* Sr2Au3As [Fmmm]: DFT (r2SCAN) calculated density 9.25 g cm⁻³, formation energy ΔE_cp relative to the most competing phases 36 meV/atom, cohesive energy of the solid 3.67 eV per atom, total DOS at the Fermi energy 0.31 per eV per atom